DFT results

dissociation of SiCl3OCH(CH2N(CH3)2)(CH3)* into dmap* and SiCl3* on the Ni-terminated δ-Ni2Si(100) surface (axes b < a < c), dmap: 1-dimethylamino-2-propoxide | r²SCAN+rVV10//rev-vdW-DF2 (remark: not checked against measurements) | reaction energy (each species adsorbed separately) -0.88 eV
methyl-terminated amorphous SiO2 with residual OH (2.8 Si-CH3 and 1.4 OH per nm²), a model of SiOCH, reaction Ru(tmm)(CO)3 → Ru(tmm)(CO)2* + CO (Ru(tmm)(CO)3 = tricarbonyl(trimethylenemethane)ruthenium) at a full inhibitor layer of octylphosphonic acid (bound by OctPO3H2 + OH* → PC8H18O3* + H2O; 0.7 per nm²), 1.45 nm² surface unit cell | ωB97M-V//r²SCAN+rVV10 (remark: not checked against measurements; one patch of a glass that a learned potential made; the slab may have a lower form) | reaction energy (from the separated reactants to the separated products) 0.83 eV
*CHCHCHCHCHO + *O → *CHCHCHCCHO + *OH on Cu(111) | r²SCAN+rVV10//rev-vdW-DF2 (remark: not checked against measurements) | reaction energy (each species adsorbed separately) 0.02 eV
CH3C(C)C* dissociation to CH2C(C)C* + H* at the (111) surface of nickel | r²SCAN+rVV10//rev-vdW-DF2 (remark: not checked against measurements) | reaction energy (each species adsorbed separately) 0.79 eV
Mo(CO)4* → Mo(CO)3* + CO* on Mo(321) | optB88-vdW//rev-vdW-DF2 (remark: this method puts whole depositions too far uphill) | reaction energy (each species adsorbed separately) -0.45 eV
the reaction CH2CN* → CH2* + CN* on Si-terminated NiSi2(111) | RPBE//rev-vdW-DF2 (remark: not checked against measurements) | reaction energy (each species adsorbed separately) 0.58 eV
reaction of a surface-bound acac ligand with one O adatom yielding surface-bound CH3C(O)CHC(CH2)O and OH on the (0001) face of Co, acac: acetylacetonate | r²SCAN+rVV10//rev-vdW-DF2 (remark: not checked against measurements) | reaction energy (each species adsorbed separately) 0.07 eV
amorphous Si3N4 with surface concentrations [F] = 4.3 nm⁻² and [NH] = 4.3 nm⁻², etch step (*N)3SiF + COF2(g) → (*N)2SiF2 + *N(COF) (COF2 breaking the Si-N back bond), at the Si atom initially bonded to one F (1.58 Å) and three N (1.73, 1.77, 1.80 Å), 1.77 Å bond cleaved, 1.16 nm² surface cell | RPBE//r²SCAN+rVV10 (remark: not checked against measurements; its edge-sharing tetrahedra may be unusually reactive; one patch of a glass that a learned potential made; one site of one small amorphous model; the surface is metastable, as it has a lower form) | reaction energy (from the separated reactants to the product) -0.30 eV
reaction SiH3SiH2SiH2* → SiH3SiH2* + SiH2* on Si/Ti-terminated C54-TiSi2(131) (axes a < b < c) | r²SCAN+rVV10//rev-vdW-DF2 (remark: not checked against measurements; a bond is so stretched that an adsorbate may be little more than its pieces; an adsorbate has partly split) | reaction energy (each species adsorbed separately) -0.97 eV
B–O bond scission of BO* to B* + O* over Ir(211) | rev-vdW-DF2 (remark: not checked against measurements) | reaction energy (each species adsorbed separately) 0.23 eV
Ni(CH2CHCH2)2* → Ni(CH2CHCH2)(CH2CHCH)* + H* on Al/Ni-terminated NiAl(110) | optB88-vdW//rev-vdW-DF2 (remark: this method puts whole depositions too far uphill) | reaction energy (each species adsorbed separately) -0.31 eV
clean TiN(100), reaction MeSH → CH3S* + H* (by C-H scission, with the H going to the surface's N; MeSH = methanethiol), 1.16 nm² surface unit cell | optB88-vdW//r²SCAN+rVV10 (remark: not checked against measurements) | reaction energy (from the separated reactants to the adsorbed products) 0.30 eV
CHOH(a) → CH(a) + OH(a), RhAl(110), Al/Rh termination | r²SCAN+rVV10//rev-vdW-DF2 (remark: not checked against measurements) | reaction energy (each species adsorbed separately) -0.67 eV
amorphous WO3 with 4.1 OH/nm² (model of the native oxide on W), reaction [C4H9S]* + MoCl5 → Cl* + [C4H9S]MoCl4 at a full inhibitor layer of butanethiol (bound by BuSH + OH* → C4H9S* + H2O; 4.1 per nm²), less one molecule per cell,, 1.46 nm² surface unit cell | HSE06-D3(BJ)//r²SCAN+rVV10 (remark: not checked against measurements; one patch of a glass that a learned potential made) | reaction energy (from the separated reactants to the separated products) -0.26 eV
surface reaction SiCl* + H* → HCl* + Si* on the Si-terminated TaSi2(10-12) surface | optB88-vdW//rev-vdW-DF2 (remark: not checked against measurements) | reaction energy (each species adsorbed separately) 1.25 eV
reaction Rh(cod)(Cp)* → Rh(Cp)* + cod* on Rh(211), cod: 1,5-cyclooctadiene | rev-vdW-DF2 (remark: this method puts whole depositions too far uphill) | reaction energy (each species adsorbed separately) -1.55 eV